Computed values

a-SiO2 with 4.1 surface OH sites per nm², band of the C-H stretch of CH2 bonded to C and N (mixed with the antisymmetric C-H stretch of CH2 bonded to two C; the highest in wavenumber of 3 such; 2 modes per cell) at the reacting site after the step O-H* + SiMe3(NC4H8) → O-SiMe2(NC4H8)* + CH4, simulation cell of 1.5 nm² / r²SCAN+rVV10 (remark: one small patch, and a learned potential made the glass; the product may have lower forms) / avg. bond length (stretching bonds): 1.093 Å / longitudinal Cartesian force constant between the bonded atoms: 29.7 eV/Å² / relative contribution of the named vibration to the band: 73 %